Simulation summary

Q: What does LAK on r²SCAN geometries give for an O atom (bonded to 1 In and 2 Ga; 2.97 Å from the defect) at an O vacancy (charge 0; the missing O was bonded to 1 Ga and 2 Zn; nearest metals Ga at 1.6 Å, Zn at 1.7 Å, Zn at 2.1 Å, Zn at 2.9 Å and Ga at 3.0 Å) in low-density amorphous structure of InGaZnO4 at 5.24 grams per cubic centimetre (remark: such values missed their lab check; a learned potential made the glass; includes a lasting rearrangement of the glass)?
A: The ¹⁷O quadrupolar coupling constant C_Q is 5.40 MHz.

Task: estimate the r²SCAN result for an O atom (bonded to 1 In and 3 Zn; to 1 In and 2 Zn without the defect; 3.13 Å from the defect) at an O vacancy holding one H (charge -1; as H on metal; the missing O was bonded to 4 Zn; nearest metals Zn at 1.3 Å, Zn at 1.7 Å, Zn at 1.7 Å, Zn at 2.8 Å and In at 3.3 Å) in amorphous oxide of In and Zn in the atomic ratio 1:3 (remark: such values missed their lab check; a learned potential made the glass; it may ionize in a larger cell; metals trap two of the electrons, and in HSE06 such forms are almost never as stable as charge +1; includes a lasting rearrangement of the glass).
Answer: ¹⁷O quadrupolar coupling constant C_Q 2.17 MHz and EFG asymmetry parameter η 0.67

Q: What does HSE06 on r²SCAN geometries give for an O atom (bonded to 2 In and 1 Ga; 3.29 Å from the defect) at interstitial H (charge -1; as H on metal; nearest metals In at 2.0 Å, In at 2.0 Å, In at 2.3 Å, Zn at 3.0 Å and Zn at 3.0 Å) in In-Ga-Zn oxide (amorphous, 4:2:3 metal atomic ratio) (remark: such values missed their lab check; a learned potential made the glass; usually not the lowest form at this charge; includes a lasting rearrangement of the glass)?
A: The ¹⁷O quadrupolar coupling constant C_Q is 4.52 MHz.

Q: What does LAK on r²SCAN geometries give for an O atom (bonded to 1 In and 2 Ga; 2.84 Å from the defect) at an O vacancy holding one H (charge +1; as H on metal; the missing O was bonded to 4 Ga; nearest metals Ga at 1.8 Å, Ga at 2.0 Å, Ga at 2.2 Å, Ga at 2.2 Å and Ga at 3.3 Å) in amorphous In-Ga oxide (In:Ga = 1:2) (remark: such values missed their lab check; a learned potential made the glass)?
A: The ¹⁷O quadrupolar coupling constant C_Q is 4.61 MHz.

Q: What does HSE06 on r²SCAN geometries give for an O atom (bonded to 1 In and 2 Ga at 1.87 to 2.10 Å) in amorphous oxide of In and Ga in the atomic ratio 3:1 (pristine structure from quench run 2) (remark: such values missed their lab check; a learned potential made the glass)?
A: The ¹⁷O quadrupolar coupling constant C_Q is 6.10 MHz.

Task: estimate the r²SCAN result for an O atom (bonded to 2 In and 1 Ga; 3.76 Å from the defect) at interstitial H (charge -1; as H on metal; nearest metals Ga at 1.8 Å, Zn at 1.9 Å, In at 2.0 Å, Ga at 3.3 Å and Zn at 3.7 Å) in In-Ga-Zn oxide (amorphous, 2:2:1 metal atomic ratio) (remark: such values missed their lab check; a learned potential made the glass; usually not the lowest form at this charge).
Answer: ¹⁷O quadrupolar coupling constant C_Q 5.14 MHz and EFG asymmetry parameter η 0.57

Q: What does r²SCAN give for an O atom (bonded to 2 In, 1 Ga and 1 Zn; to 3 In and 1 Zn without the defect; 2.96 Å from the defect) at interstitial H (charge -1; as a hydroxyl; nearest metals Zn at 2.4 Å, Ga at 2.5 Å, Ga at 2.6 Å, In at 2.8 Å and Ga at 2.8 Å) in amorphous In-Ga-Zn oxide (In:Ga:Zn = 2:1:2) (remark: such values missed their lab check; a learned potential made the glass; the structure isn't a minimum in HSE06; it may ionize in a larger cell; metals trap two of the electrons, and in HSE06 such forms are almost never as stable as charge +1; includes a lasting rearrangement of the glass)?
A: The ¹⁷O quadrupolar coupling constant C_Q is 2.49 MHz and the EFG asymmetry parameter η is 0.76.

Q: What does LAK on r²SCAN geometries give for an O atom (of a hydroxyl; neighbours Zn at 2.00 Å (which has 4 O), In at 2.18 Å (6 O), In at 2.26 Å (6 O); H at 1.011 Å; 1.01 Å from the defect) at interstitial H (charge +1; as a hydroxyl; nearest metals Zn at 2.3 Å, In at 2.6 Å, In at 2.7 Å, In at 2.8 Å and In at 2.8 Å) in amorphous oxide of In and Zn in the atomic ratio 2:1 (remark: such values missed their lab check; a learned potential made the glass)?
A: The ¹⁷O quadrupolar coupling constant C_Q is -3.82 MHz and the EFG asymmetry parameter η is 0.51.

Task: estimate the HSE06 on r²SCAN geometries result for an O atom (bonded to 3 In; 2.42 Å from the defect) at an O vacancy holding two H (charge 0; as two H on metals; the missing O was bonded to 4 In; nearest metals In at 2.1 Å, In at 2.2 Å, In at 2.2 Å, In at 2.3 Å and Zn at 3.5 Å) in amorphous oxide of In and Zn in the atomic ratio 1:1 (remark: such values missed their lab check; a learned potential made the glass).
Answer: ¹⁷O quadrupolar coupling constant C_Q 5.89 MHz

Q: What does HSE06 on r²SCAN geometries give for an O atom (bonded to 3 In; to 4 In without the defect; 3.77 Å from the defect) at an O vacancy holding one H (charge -1; as H on metal; the missing O was bonded to 3 In and 1 Ga; nearest metals In at 1.8 Å, In at 2.4 Å, Ga at 2.6 Å, In at 3.5 Å and In at 3.6 Å) in In-Ga-Zn oxide (amorphous, 2:1:1 metal atomic ratio) (remark: such values missed their lab check; a learned potential made the glass; it may ionize in a larger cell; metals trap two of the electrons, and in HSE06 such forms are almost never as stable as charge +1; includes a lasting rearrangement of the glass)?
A: The ¹⁷O quadrupolar coupling constant C_Q is 3.63 MHz.

Q: What does LAK on r²SCAN geometries give for an O atom (bonded to 2 In and 2 Zn; 3.41 Å from the defect) at an O vacancy (charge 0; the missing O was bonded to 2 In and 2 Zn; nearest metals Zn at 1.7 Å, In at 2.0 Å, In at 2.1 Å, Zn at 2.4 Å and In at 3.2 Å) in In-Ga-Zn oxide (amorphous, 1:1:2 metal atomic ratio) (remark: such values missed their lab check; a learned potential made the glass)?
A: The ¹⁷O quadrupolar coupling constant C_Q is -3.19 MHz.

Task: estimate the HSE06 on r²SCAN geometries result for an O atom (bonded to 2 In and 1 Ga at 1.83 to 2.15 Å) in amorphous oxide of In and Ga in the atomic ratio 1:1 (pristine structure from quench run 4) (remark: such values missed their lab check; a learned potential made the glass).
Answer: ¹⁷O quadrupolar coupling constant C_Q 4.88 MHz